{"formula": "Hf2Co6C", "sg": "#225", "xc": "PBEsol+SOC", "net spin moment [μB per atom]": 0.20}
{"formula": "MnF3", "sg": "#15", "case": "↑↓↑↓ spin order", "xc": "r2SCAN", "net spin moment [μB per atom]": 0.00}
{"formula": "Sr4InSi3", "sg": "#25", "xc": "r2SCAN", "atomic volume [A^3/atom]": 29.9}
{"formula": "In4AlAs5", "sg": "#8", "xc": "r2SCAN", "ΔEf [eV/atom]": -0.43}